DFT results

When cyclo[C(CH3)CH2CH2CH2CHCH] adsorbed on Mo(110) is calculated with rev-vdW-DF2, the minimum adsorbate–surface H–Mo distance is 2.10 angstrom, the minimum adsorbate–surface C–Mo distance is 2.16 angstrom and the r_max(C–C), adsorbate-internal bonds is 1.53 angstrom.